compound, space group, case, functional, remark, result
HfGe₂ (hafnium germanide), #63, "(110) face, 14.7 Å film", rVV10, doubtful: it includes the strain energy of another functional's geometry, surface energy 1.6 J/m²
InGa5Te3Se3, Cm, -, HSE06+D3, -, lattice constant a 17.39 Å; lattice constant b 3.965 Å; lattice constant c 10.42 Å; density 5.178 g/cm³; mean distance to the nearest neighbour 2.519 Å; β of the conventional cell 104.7 °